Calculated properties

Task: estimate the DFT-PBEsol result for a random distribution of Pd on the Cu sublattice of copper (space group No. 225) (5.8 per 100 lattice sites).
Answer: typical nearest-neighbor distance d(Pd–Pd) 3.26 Å, typical dNN(Pd→Cu) 2.54 Å and typical nearest-neighbor distance d(Cu–Cu) 2.50 Å